DFT results

- gaseous W(PF3)⁻, doublet, anion of: (trifluorophosphine)tungsten: ωB97X-D3(BJ) (remark: a ground state's spin is unsure) W-P distance 2.130 Å